| Compound | Symmetry | Functional | Result |
|---|---|---|---|
| Sr3PdSn3Ge2 | P-62m, #189 | DFT-r2SCAN | N(E_F) with SOC 0.35 per eV per atom |
| Co3Pt7 | C2/m | DFT-r2SCAN | N(E_F) with SOC 0.83 per eV per atom; SOC-corrected cohesive energy 5.10 eV atom⁻¹ |
| Sr2RhPtZn | Imm2 | DFT-r2SCAN | N(E_F) with SOC 0.36 per eV per atom |
| MgHfTa | Cmme, #67 | DFT-r2SCAN | N(E_F) with SOC 0.92 per eV per atom; SOC-corrected cohesive energy 5.00 eV atom⁻¹ |
| CoTaTe3 | P21/m, #11 | r2SCAN+rVV10 | N(E_F) with SOC 0.35 per eV per atom |
| In8GaBi6 | R-3 | r2SCAN+rVV10 | N(E_F) with SOC 0.41 per eV per atom |
| Sc4Pt3Sn | R-3m, #166 | DFT-r2SCAN | N(E_F) with SOC 0.55 per eV per atom |
| YPdSn | Pnma, #62 | DFT-r2SCAN | N(E_F) with SOC 0.43 per eV per atom |